Computed values

Cu5Ag3O4 (space group P2/m) by DFT (PBE) -> lattice constant a 4.386 Å, lattice constant b 5.943 Å, lattice constant c 7.121 Å
TaAlO4 (space group Cmc2_1) by DFT (PBE) -> lattice constant a 3.629 Å, lattice constant b 16.12 Å, lattice constant c 5.025 Å, density 6.146 g/cm³, mean distance to the nearest neighbour 1.849 Å, mean distance from Ta to its 5 nearest neighbours 1.958 Å [experiment: TaAlO4 (alumotantite, Pbcn): density 7.47 g/cm³]
Al2PAs (space group R3m), Ge_P center, biaxially strained by +1.2% in the (0001) plane ({111} in cubic notation), substituted fraction 1/7 by DFT (PBEsol) -> lattice constant a 3.989 Å, lattice constant c 19.22 Å, mean distance from the doped site to its 4 nearest neighbours 2.467 Å, change in volume per atom 0.135 %
Mo2S3Se, isolated sheet by DFT (r2SCAN) -> lattice constant a 3.217 Å, lattice constant b 11.13 Å, mean distance to the nearest neighbour 2.423 Å, height between the outermost atoms 3.468 Å, mean distance from Se to its 3 nearest neighbours 2.532 Å